Relaxed structures from a DFT study of the aqueous equilibrium [Cd(C3H3O4)(H2O)5]⁺ + H2O ⇌ [Cd(C3H2O4)(H2O)6] + H⁺; ligand, in any protonation state: malonate

They can include metastable forms and fragments. Learned potentials proposed many of the starting structures.

A dissolved species (3 C, 1 Cd, 13 H and 9 O atoms, charge +1, singlet), relaxed in B3LYP-D4 in a continuum of water:
26
pbc="F F F"
Cd 0.877 -0.233 -1.13
O -1.931 0.46 3.973
C -2.852 0.943 3.158
O -3.957 1.26 3.573
C -2.481 1.109 1.694
C -1.153 0.537 1.208
O -0.958 0.557 -0.037
O -0.328 0.098 2.063
H -2.468 2.194 1.488
H -3.298 0.702 1.081
O 1.937 -0.704 0.899
O 2.598 -1.164 -2.422
O -0.109 0.443 -3.148
O -0.148 -2.358 -1.251
O 1.97 1.852 -1.109
H -1.114 0.237 3.412
H 1.171 -0.482 1.493
H 2.095 -1.655 1.01
H 2.987 -1.948 -2.002
H 3.338 -0.543 -2.528
H -1.063 0.596 -3.051
H -0.031 -0.235 -3.839
H 0.484 -3.069 -1.446
H -0.547 -2.604 -0.4
H 2.846 1.802 -0.691
H 2.134 2.203 -1.999

A dissolved species (3 C, 1 Cd, 11 H and 8 O atoms, charge +1, singlet), relaxed in B3LYP-D4 in a continuum of water:
23
pbc="F F F"
Cd 0.274 1.017 0.909
O -1.548 -1.746 -1.762
C -0.585 -2.334 -2.228
O -0.704 -3.307 -3.125
C 0.859 -2.059 -1.87
C 0.921 -0.952 -0.836
O 0.931 0.25 -1.233
O 0.856 -1.254 0.389
H 1.391 -1.777 -2.791
H 1.302 -2.991 -1.489
O -0.25 0.703 3.139
O -1.882 0.413 0.119
O 2.403 1.748 1.518
O -0.37 3.216 0.597
H -1.647 -3.456 -3.334
H -0.995 1.258 3.425
H -0.527 -0.209 3.327
H -2.456 0.095 0.834
H -1.803 -0.341 -0.506
H 2.394 2.373 2.262
H 2.846 2.223 0.795
H -1.335 3.322 0.555
H -0.077 3.81 1.308

A dissolved species (3 C, 1 Cd, 15 H and 10 O atoms, charge +1, singlet), relaxed in B3LYP-D4 in a continuum of water:
29
pbc="F F F"
Cd 0.079 -0.543 1.174
O -0.635 -0.252 -1.061
C -1.191 0.795 -1.509
O -1.86 1.612 -0.827
C -0.984 1.088 -2.992
C 0.408 1.603 -3.265
O 0.597 1.888 -4.551
O 1.282 1.76 -2.428
H -1.702 1.835 -3.36
H -1.121 0.171 -3.586
O -0.698 -1.649 3.187
O -1.519 1.055 1.723
O 1.551 1.193 0.316
O 1.602 0.032 2.985
O -1.412 -2.421 0.482
O 1.76 -2.044 0.536
H 1.505 2.223 -4.687
H 0.027 -2.012 3.721
H -1.237 -2.417 2.938
H -2.302 0.642 2.119
H -1.785 1.326 0.793
H 1.382 2.04 0.758
H 1.401 1.371 -0.639
H 2.217 0.732 2.716
H 1.128 0.395 3.75
H -1.483 -2.147 -0.449
H -0.982 -3.29 0.461
H 1.452 -2.965 0.555
H 2.519 -2.019 1.142

A dissolved species (3 C, 1 Cd, 9 H and 7 O atoms, charge +1, singlet), relaxed in B3LYP-D4 in a continuum of water:
20
pbc="F F F"
Cd -0.708 -1.238 0.28
O 2.65 2.361 -0.261
C 1.759 3.157 -0.828
O 2.046 4.305 -1.127
C 0.374 2.596 -1.111
C 0.033 1.217 -0.59
O 0.935 0.485 -0.073
O -1.154 0.803 -0.691
H -0.372 3.316 -0.744
H 0.25 2.576 -2.208
O -0.647 -1.317 2.546
O 0.485 -2.927 -0.647
O -2.728 -2.227 -0.081
H 2.214 1.473 -0.076
H -0.676 -2.221 2.903
H 0.161 -0.921 2.914
H 1.441 -2.854 -0.484
H 0.233 -3.808 -0.322
H -3.474 -1.69 0.237
H -2.823 -3.087 0.362

A dissolved species with 12 outer waters (3 C, 1 Cd, 37 H and 21 O atoms, charge +1, singlet), relaxed in B3LYP-D4 in a continuum of water:
62
pbc="F F F"
Cd 0.351 -0.417 -1.193
O -1.659 1.699 3.927
C -2.554 2.233 3.114
O -3.554 2.779 3.561
C -2.28 2.157 1.625
C -1.175 1.222 1.149
O -1.147 0.947 -0.072
O -0.338 0.79 2.01
H -2.006 3.177 1.3
H -3.219 1.921 1.105
O 1.775 -0.34 0.719
O 1.84 -1.871 -2.289
O -1.104 -0.351 -2.991
O -0.737 -2.35 -0.419
O 1.493 1.477 -2.003
H -0.938 1.266 3.342
H 1.135 0.093 1.336
H 1.936 -1.239 1.095
H 1.873 -2.705 -1.76
H 2.757 -1.499 -2.328
H -1.448 0.565 -3.164
H -0.588 -0.625 -3.782
H -0.098 -3.082 -0.559
H -0.823 -2.282 0.565
H 2.312 1.554 -1.46
H 1.822 1.291 -2.925
O -0.244 3.587 -1.905
H 0.455 2.888 -1.928
H 0.131 4.336 -2.392
O -2.567 -2.619 4.17
H -2.307 -3.348 4.754
H -2.617 -1.824 4.757
O -2.729 -0.327 5.687
H -2.338 0.404 5.171
H -2.21 -0.359 6.505
O 1.521 -3.991 -0.628
H 1.693 -4.94 -0.725
H 1.761 -3.747 0.298
O -0.682 -2.038 2.298
H -0.595 -1.065 2.336
H -1.363 -2.279 2.977
O -2.115 2.143 -3.279
H -2.159 2.459 -4.194
H -1.469 2.743 -2.827
O 2.576 0.795 -4.389
H 1.97 0.085 -4.695
H 3.284 0.314 -3.91
O 0.781 -1.322 -4.749
H 1.177 -1.757 -3.957
H 0.706 -2.005 -5.432
O 4.209 -0.556 -2.534
H 5.078 -0.983 -2.563
H 4.221 0.05 -1.754
O 1.851 -2.852 1.814
H 2.398 -3.084 2.579
H 0.936 -2.686 2.158
O 3.718 1.121 -0.434
H 4.252 1.71 0.12
H 3.13 0.604 0.172
O -5.368 4.016 1.803
H -4.745 3.59 2.431
H -5.97 4.527 2.363

A dissolved species with 12 outer waters (3 C, 1 Cd, 39 H and 22 O atoms, charge +1, singlet), relaxed in B3LYP-D4 in a continuum of water:
65
pbc="F F F"
Cd -0.208 -0.612 0.757
O -1.079 -0.131 -1.484
C -1.535 0.973 -1.888
O -2.126 1.812 -1.15
C -1.332 1.318 -3.357
C 0.093 1.724 -3.661
O 0.264 2.104 -4.902
O 0.997 1.698 -2.825
H -1.996 2.135 -3.672
H -1.561 0.44 -3.981
O -0.937 -1.489 2.934
O -1.923 0.909 1.314
O 1.273 0.978 -0.143
O 1.51 0.071 2.515
O -1.785 -2.441 0.238
O 1.297 -2.302 0.15
H 1.228 2.372 -5.125
H -0.776 -0.797 3.616
H -1.91 -1.548 2.847
H -2.678 0.32 1.539
H -2.115 1.303 0.411
H 1.118 1.855 0.3
H 1.108 1.149 -1.094
H 1.966 0.879 2.236
H 1.059 0.294 3.364
H -1.836 -2.636 -0.731
H -1.365 -3.248 0.613
H 0.843 -3.161 0.32
H 2.043 -2.295 0.797
O -1.003 2.684 3.108
H -1.468 2.08 2.472
H -1.661 3.34 3.384
O -0.172 0.575 4.579
H -0.518 1.439 4.242
H -0.031 0.669 5.532
O -1.723 -3.179 -2.413
H -1.661 -4.145 -2.469
H -0.809 -2.848 -2.589
O -0.131 -4.486 1.039
H -0.084 -5.431 0.833
H 0.199 -4.369 1.969
O 2.924 -2.22 2.337
H 3.884 -2.17 2.455
H 2.568 -1.316 2.523
O 2.65 2.841 -5.589
H 3.019 2.24 -6.255
H 3.198 2.705 -4.774
O 3.651 2.445 -3.092
H 4.214 1.667 -2.96
H 2.735 2.131 -2.919
O -3.538 -1.248 1.901
H -3.134 -1.794 1.184
H -4.465 -1.518 1.978
O -0.881 4.269 -1
H -1.421 3.453 -1.112
H -1.514 4.962 -0.76
O 0.742 -3.647 3.454
H 0.107 -2.899 3.373
H 1.597 -3.257 3.176
O 0.784 3.377 1.03
H 0.194 3.772 0.345
H 0.198 3.217 1.801
O 0.693 -1.84 -2.611
H 0.095 -1.103 -2.34
H 1.128 -2.077 -1.768
